Computed values

We ran r2SCAN+rVV10 on an unsupported 8-cation-layer Hf0.5Zr0.5O2 (011) slab cleaved from the antipolar Pbca phase (indexed on a 10.0 × 5.2 × 5.1 Å cell, Hf and Zr in alternate planes, with 6 H2O taken up on each face per 73 Å² cell) (remark: not checked against measurements; some molecules are loosely bound and turn easily; sensitive to the arrangement of H) and found that its absolute electrostatic potential energy difference between the vacuum regions on either side of the slab is 0.12 eV and its shift in bulk-based ionization potential from the bare-slab value (averaged over both surfaces) is -0.84 eV.